Computed values

crystal, space group, theory, result
PuGa₂, P6/mmm, r²SCAN, "unsigned on-site spin magnetic moment (Pu, w/ SOC) 4.86 Bohr magnetons; net spin magnetisation including spin-orbit coupling 5.26 μB per formula unit"
WMn3Pt12, P4/mmm, r²SCAN, "unsigned on-site spin magnetic moment (W, w/ SOC) 0.13 Bohr magnetons; unsigned on-site spin magnetic moment (Mn, w/ SOC) 4.10 Bohr magnetons; net spin magnetisation including spin-orbit coupling 14.30 μB per formula unit"
YbU₄N₅, R-3m, r²SCAN, "unsigned on-site spin magnetic moment (Yb, w/ SOC) 0.21 Bohr magnetons; unsigned on-site spin magnetic moment (U, w/ SOC) 1.39 Bohr magnetons; net spin magnetisation including spin-orbit coupling 0.17 μB per formula unit"
Y4GaSb, C2/c, r²SCAN, "unsigned on-site spin magnetic moment (Y, w/ SOC) 0.26 Bohr magnetons; net spin magnetisation including spin-orbit coupling 2.55 μB per formula unit"
NaMnUSe₄, Imma, r²SCAN+rVV10, "unsigned on-site spin magnetic moment (Mn, w/ SOC) 4.19 Bohr magnetons; unsigned on-site spin magnetic moment (U, w/ SOC) 1.57 Bohr magnetons; net spin magnetisation including spin-orbit coupling 5.93 μB per formula unit"
U2VSe6, C2/m, r²SCAN+rVV10, "unsigned on-site spin magnetic moment (U, w/ SOC) 1.57 Bohr magnetons; unsigned on-site spin magnetic moment (V, w/ SOC) 1.76 Bohr magnetons; net spin magnetisation including spin-orbit coupling 4.80 μB per formula unit"
Rb4NiSbCl12, Cmmm, r²SCAN+U+rVV10, "unsigned on-site spin magnetic moment (Ni, w/ SOC) 1.20 Bohr magnetons; net spin magnetisation including spin-orbit coupling 1.00 μB per formula unit"
PaTe₂At₂, C2/m, r²SCAN+rVV10, "unsigned on-site spin magnetic moment (Pa, w/ SOC) 0.81 Bohr magnetons"
PbFe₃(P₂O₇)₂, P2₁/c, r²SCAN+U, "unsigned on-site spin magnetic moment (Fe, w/ SOC) 3.49 Bohr magnetons"
Na₃Tl₃FeO₈, C2/m, r²SCAN, "unsigned on-site spin magnetic moment (Fe, w/ SOC) 3.10 Bohr magnetons"
Ti3CoPt, P21/m, r²SCAN, "unsigned on-site spin magnetic moment (Co, w/ SOC) 0.96 Bohr magnetons"
MnIrP, Pnma, r²SCAN, "unsigned on-site spin magnetic moment (Mn, w/ SOC) 3.66 Bohr magnetons; net spin magnetisation including spin-orbit coupling 3.55 μB per formula unit"
NpTi₂O₆, C2/m, r²SCAN, "unsigned on-site spin magnetic moment (Np, w/ SOC) 2.47 Bohr magnetons"
Sc₃ZrSn₂, Cmmm, r²SCAN, "unsigned on-site spin magnetic moment (Zr, w/ SOC) 0.68 Bohr magnetons; net spin magnetisation including spin-orbit coupling 2.15 μB per formula unit"
RbSrPuBr6, P-31c, r²SCAN+U, "unsigned on-site spin magnetic moment (Pu, w/ SOC) 4.65 Bohr magnetons; net spin magnetisation including spin-orbit coupling 4.86 μB per formula unit"
BaMnUO6, P312, r²SCAN+U, "unsigned on-site spin magnetic moment (Mn, w/ SOC) 2.61 Bohr magnetons; net spin magnetisation including spin-orbit coupling 3.00 μB per formula unit"